First-principles data

When tetragonal yttrium ruthenium phosphide YRu2P2 (I4/mmm) is calculated with r2SCAN meta-GGA, the phonon energy below which half of the resistivity at 77 K lies is 16 meV. We ran r²SCAN+rVV10 on orthorhombic rubidium manganese selenide Rb2MnSe2 (Ibam) (evaluated at temperature T = 300 K) and found that its median speed (heat carriers along the best direction) is 1.3 km/s and its median lifetime (heat carriers along the best direction) is 5.6 ps.